According to r²SCAN, MgSn₃O₄ (Amm2) (remark: doubtful: it includes the strain energy of another functional's geometry) has an energy of formation of -1.71 eV per atom.